Computed values

Within r²SCAN+rVV10, AlN(0001) with 75% of the surface Al atoms terminated by NH$_2$ and 25% by NH$_3$, after replacement of 9.0 NH$_2$/nm² with F (cell area 1.00 nm²) (remark: the polar slab has an unscreened field) is found to have a mean net atomic charge (Bader) of added F with 1 Al neighbors of -0.89 e and a mean length of the F-Al bonds formed by added F with Al coordination number 1 of 1.679 angstrom. Within r²SCAN+rVV10, polar orthorhombic (Pca21) Hf$_{0.5}$Zr$_{0.5}$O$_2$ with Ge on 6.25% of the cation sites (Hf$_{15}$Zr$_{15}$Ge$_2$O$_{64}$ SQS (one configuration), (111) film strained biaxially by -1%, collective polarization reversal, anions crossing the cation planes, Pbcm-mediated) is found to have an anion switching displacement relative to the cations (mean) of 0.767 angstrom and an average dynamical charge per anion along the switching path of -2.04 e. Within LC-ωPBE-D3(BJ)/SMD//B3LYP-D4, the aqueous cleavage of the Si-O bond of Si(CH2NH2)(OH)2-OSiH3 (a cluster model of a low-k film or a silane's monolayer) by HF with H3O⁺ (with 3 extra water molecules treated explicitly, 1 mol L⁻¹ preassembled etchant, via an associative pathway) (remark: this method missed its lab check; in ωB97M-V/SMD it lies below a neighboring minimum, so is no barrier from that side) is found to have a TS2 free energy referenced to the free reactants (H-transfer step, T = 25 °C) of -58.7 kJ/mol. perovskite (SrTiO$_3$)_4 containing 1 substitutional Zr at Ti positions (P1 phase, (110) film, biaxial strain of 0%) was studied in LDA (remark: not checked against measurements; for one orientation of the dopants), where its calculated band gap E$_g$ equals 2.22 eV. the gas-phase DI channel e⁻ + WSCl → 2e⁻ + WCl⁺ + S was studied in ωB97M-V//ωB97X-D3(BJ) (remark: not checked against measurements), where its thermodynamic energy threshold E$_{thr}$ at 0 K equals 13.36 eV. Within r²SCAN+rVV10, monoclinic (P21/c) Hf0.5Zr0.5O2 with Ga on 12.5% of the cation sites and Nb on 12.5% of the cation sites (stress-free, one quasi-random Hf12Zr12Ga4Nb4O64 cell) is found to have a mean Ga charge state from Bader partitioning, positive for electron loss of 2.02 e, a mean Hf charge state from Bader partitioning, positive for electron loss of 2.72 e, a mean Zr charge state from Bader partitioning, positive for electron loss of 2.68 e, a mean Nb charge state from Bader partitioning, positive for electron loss of 2.88 e and a mean O charge state from Bader partitioning, positive for electron loss of -1.32 e. Zr(NEtMe)4 adsorbed on TiN(111), with a full layer of O in the places of the next N, and H on one O in three (adsorbed as the whole molecule, 0.62 per square nanometre) was studied in vdW-DF2 (remark: not checked against measurements; an idealized termination; at best metastable, as a reacted form is lower in r2SCAN+rVV10), where its adsorption energy, negative when adsorption is favourable equals -1.10 eV. the reaction Ru(cymene)(chd)* → Ru(chd)* + cymene* on Ru(0001) precovered with 10.1 H per nm² (1.59 nm² cell, chd: 1,3-cyclohexadiene, cymene: p-cymene) was studied in harmonic transition-state theory on optB88-vdW//rev-vdW-DF2 (remark: the same calculation in rev-vdW-DF2 missed its lab check on clean surfaces' barriers; the search may have missed a lower arrangement of the layer; the path may rise further; any barrier to entering the layer is left out; only an estimate, as no saddle converged; may be too fast, as any rise to the separated fragments isn't counted), where its log10 of the reactive sticking probability at 300 °C, assuming no blocking by the layer equals -1.1. Within rev-vdW-DF2 + harmonic transition-state theory, B diffusion into the stepped Mo(321) surface (1.8 B atoms per nm², from the lowest-energy adsorption site to the lowest-energy subsurface site at depth ≤ 2.15 Å) (remark: not checked against measurements) is found to have a log₁₀(k/s⁻¹) at 200 °C of -10.0, a log₁₀(k/s⁻¹) at 300 °C of -6.0 and a log₁₀(k/s⁻¹) at 400 °C of -3.3. Within r²SCAN+rVV10, wurtzite Al0.67Sc0.33N with Zn on 4.17% of the cation sites and Hf on 4.17% of the cation sites (stress-free, one quasi-random Al28Sc16Hf2Zn2N48 cell) (remark: this method missed its lab check) is found to have a high-frequency dielectric constant perpendicular to the c axis of 5.16 and an ε$_∞$,∥ of 5.45. an orthorhombic (Pca2_1) Hf$_{0.5}$Zr$_{0.5}$O$_2$(001) ferroelectric capacitor with Mo(110) electrodes at zero bias (8 cation planes thick, ordered alloy, bcc Mo strained to fit the film, abrupt single-domain model, polarization counted from cubic fluorite, with W in place of all the outermost cations and 1 O added for each outermost cation at its top interface, polarized toward the top interface) was studied in HSE06 band edges on the r²SCAN+rVV10 line-up (remark: this method missed its lab check), where its φ$_{Bn}$ at the interface where P points from the electrode into the film equals 2.09 eV, its φ$_{Bn}$ at the interface where P points from the film into the electrode equals 1.84 eV, its hole barrier height for polarization directed away from the interface equals 3.68 eV and its depth of the valence-band maximum below the electrode Fermi level (P toward the interface) equals 3.93 eV. The reaction Si-O + HBr → Si-Br + H-O of one molecule with one Si-O bond in organosilicate glass (SiCOH) with CH2 as a quarter of its bridges (modelled as Si32C16O48H32) (at one 1.63 Å bond picked for a low transition state, with the attacked Si bonded to 3 O and 1 C, and the leaving O to 2 Si at an angle of 130° to the bond) was studied in r²SCAN+rVV10 (remark: the glass is a bond-switching model; the attacked bond doesn't fully break), where its ZPVE contribution to the reaction energy ΔE$_r$ (w.r.t. the gas-phase reactant and guest-free glass) equals 0.14 eV. Within r2SCAN, the $\mathrm{Al_{Zr}}$–$\mathrm{H_{i}}$ complex in ordered Hf$_{0.5}$Zr$_{0.5}$O$_2$ [No. 7] (chemically ordered alloy, most stable configuration at every charge state) (remark: not checked against measurements) is found to have a relaxation volume in charge state -2 with the Fermi level at the valence band maximum of 1.2 Å3, a relaxation volume in charge state -2 with the Fermi level at the conduction band minimum of -2.9 Å3, a change in formation energy per unit tensile biaxial strain in the (001) plane for charge state -2 with the Fermi level at the valence band maximum of 53 meV/% and a dE^f/dε under [100] uniaxial tension, charge state -2, E$_F$ = E$_V$ of 15 meV/%. An O atom (bonded to 2 In, 1 Ga and 1 Zn; 3.68 Å from the defect) at interstitial H (charge +1; as a hydroxyl; nearest metals Zn at 2.5 Å, In at 2.5 Å, Ga at 2.5 Å, Zn at 2.6 Å and In at 2.7 Å) in amorphous In-Ga-Zn oxide (In:Ga:Zn = 1:3:2) was studied in r2SCAN (remark: not checked against measurements; a learned potential made the glass; without the cell's charged background, about 0.2 eV higher per unit of positive charge; with the core hole its sign may differ), where its initial-state O 1s binding energy relative to the average for oxygen in the defect-free film equals 0.51 eV and its initial-state ΔBE(O 1s) vs. the same atom without the defect equals 0.03 eV. An In atom (bonded to 6 O; 3.75 Å from the defect) at an O vacancy holding one H (charge -1; as H on metal; the missing O was bonded to 3 In and 1 Ga; nearest metals In at 1.6 Å, In at 1.8 Å, In at 2.2 Å, Zn at 3.5 Å and Ga at 3.6 Å) in amorphous InGaZnO4 was studied in LAK on r²SCAN geometries (remark: such values missed their lab check, which had only other elements; a learned potential made the glass; metals trap two of the electrons, and in HSE06 such forms are almost never as stable as charge +1; the sign means little, as η is near 1), where its ¹¹⁵In nuclear quadrupole coupling constant (C_Q) equals 90 MHz. the gas-phase reaction SnCl4 + HF → SnFCl3 + HCl was studied in transition-state theory on CCSD(T)//PBE0-D3(BJ) (remark: not checked against measurements; the barrier from the reactants' complex may be much higher), where its log10 of the pseudo-first-order rate constant in s⁻¹ at 100 Pa of co-reactant and 200 °C equals -4.6, its log10 of the pseudo-first-order rate constant in s⁻¹ at 100 Pa of co-reactant and 300 °C equals -3.2 and its log10 of the pseudo-first-order rate constant in s⁻¹ at 100 Pa of co-reactant and 400 °C equals -2.2.